CaF2(111) facet, reaction Ca(CO)2* + 2 F* → Ca vacancy + CaF2(CO)2(g) at a top Ca atom (originally bonded to 7 F), surface area of 1.52 nm² per cell | r²SCAN+rVV10 (remark: not checked against measurements; a state may be metastable) | energy to desorb the etch product 3.33 eV
LaCl3(10-10) facet, reaction La(NMe3)* + 3 Cl* → La vacancy + LaCl3(NMe3)(g) at a top La atom (originally bonded to 8 Cl), surface area of 1.96 nm² per cell | RPBE//r²SCAN+rVV10 (remark: not checked against measurements) | energy to desorb the etch product 1.37 eV
InF3(01-12) facet, reaction In(dmae)3* → In vacancy + In(dmae)3(g) (dmae = 2-dimethylaminoethoxide) at a top In atom (originally bonded to 6 F), surface area of 1.17 nm² per cell | HSE06-D3(BJ)//r²SCAN+rVV10 (remark: not checked against measurements; crowded by its periodic images) | energy to desorb the etch product 5.00 eV
α-AlF3(01-12), six-coordinated site, reaction Al(hfac)3* → Al vacancy + Al(hfac)3(g) at a top Al atom (originally bonded to 6 F), surface area of 1.92 nm² per cell | rev-vdW-DF2//r²SCAN+rVV10 (remark: not checked against measurements; a state may be metastable) | energy to desorb the etch product 2.69 eV
BaF2(111) facet, reaction Ba(OCH3)2* → Ba vacancy + Ba(OCH3)2(g) at a top Ba atom (originally bonded to 7 F), surface area of 1.48 nm² per cell | HSE06-D3(BJ)//r²SCAN+rVV10 (remark: not checked against measurements) | energy to desorb the etch product 5.70 eV
fluorinated rutile SnO2(110) surface with F coverage of 9.3 nm⁻², reaction Sn(NH3)2* + 4 F* → Sn vacancy + SnF4(NH3)2(g) at a top Sn atom (originally bonded to 5 O and 1 F), surface area of 1.29 nm² per cell | rev-vdW-DF2//r²SCAN+rVV10 (remark: not checked against measurements; a state may be metastable; sensitive to the slab's thickness) | energy to desorb the etch product 2.91 eV
fivefold site of ScF3(100), reaction Sc(NMe3)* + 3 F* → Sc vacancy + ScF3(NMe3)(g) at a top Sc atom (originally bonded to 5 F), surface area of 1.62 nm² per cell | HSE06-D3(BJ)//r²SCAN+rVV10 (remark: not checked against measurements; includes a rearrangement of the surface; the vacancy's form may be peculiar to r2SCAN+rVV10) | energy to desorb the etch product 5.89 eV
MnCl2(10-14) facet, reaction Mn(C2H5)2* → Mn vacancy + Mn(C2H5)2(g) at a top Mn atom (originally bonded to 5 Cl), surface area of 1.58 nm² per cell | rev-vdW-DF2//r²SCAN+rVV10 (remark: not checked against measurements; a state may be metastable) | energy to desorb the etch product 1.68 eV
fluorinated (-111) surface of monoclinic HfO2 with 18.3 F atoms per nm², reaction HfCl3* + F* → Hf vacancy + HfFCl3(g) at a top Hf atom (originally bonded to 6 F; already out on the surface, 6.3 Å from its lattice site), after surface restructuring, in a cell of 1.31 nm² | ωB97M-V//r²SCAN+rVV10 (remark: not checked against measurements; the surface has many rebuilt forms, and lower ones may exist; the surface is metastable, as it has a lower form) | energy to desorb the etch product 2.47 eV